First-principles data

chalcopyrite ZnGeAs2 [I-42d] (+1.2% biaxial strain in the (001) plane) was studied in PET-OMAD-S (machine-learned potential), where its E_strained − E_unstrained equals 2.092 meV atom⁻¹ and its average in-plane stress (σxx + σyy)/2 (tensile > 0) equals 1.221 GPa. MgCdZn2S4 [Amm2] was studied in DFT-HSE06, where its calculated VBM–CBM gap equals 3.08 eV. Ag4Au2TaNbS8 [P-4m2] (-1% biaxial strain in the (001) plane) was studied in DFT-HSE06, where its calculated VBM–CBM gap equals 2.17 eV. monoclinic Mg2 O8 Pb1 Sn1 Zn2 [C2/m] was studied in DFT-HSE06, where its calculated VBM–CBM gap equals 2.96 eV. Within MGGAC, trigonal La1 O6 Po1 Rh1 [P312] (remark: doubtful) is found to have a direction-averaged hole mass mh (harmonic mean) of 2.503 mₑ. rhombohedral As1 K1 Li2 [R-3m] was studied in DFT-HSE06, where its calculated minimum direct band gap equals 1.102 eV. Within DFT-PBEsol, orthorhombic Ga1 Ni1 Zn1 [Amm2] is found to have a softest optical mode frequency at q = 0 (negative if unstable) of 62.05 1/cm. orthorhombic magnesium carbodiimide (MgCN₂) [Pnma] was studied in HSE06+BSE, where its EB of the lowest-lying direct exciton equals 1.252 eV, its lowest optically allowed excitonic transition energy equals 4.949 eV and its n at 589 nm including e–h interaction equals 1.905.